- m-ZrO2 (111) slab in vacuum (P21/c, 6 cation layers), without passivation, 1 Ge_Zr per 49 Å² cell, dopants in the top cation layer: r2SCAN on r2SCAN+rVV10 geometries (remark: not checked against measurements; includes a lasting rearrangement of the host) Ge solution energy with rutile GeO2 as reactant and monoclinic ZrO2 as product 0.339 eV per Ge, dopant-induced shift in the vacuum-level step ΔE_vac (dopant side minus far side) 0.40 eV